Formula, Symmetry, System, Functional, Remark, Result
intermetallic Mo4Ru2NiAl9, P4mm, -, DFT-r2SCAN, -, formation energy -0.25 eV per atom
Ga2In2P3As, Cmm2, P1 ordered phase, optB88-vdW, -, theoretical electronic band gap 0.63 eV
AsTe2, R-3m, lattice fixed to that of AsSe2, DFT (LDA), -, density of electronic states g(E) within roughly 0.2 eV on either side of the Fermi level 0.476 states/eV per atom
Ag2GeTe3, Cmc2_1, -, DFT-r2SCAN, doubtful: the gap is so narrow that the bands may be inverted, average electron effective mass 0.06 m_e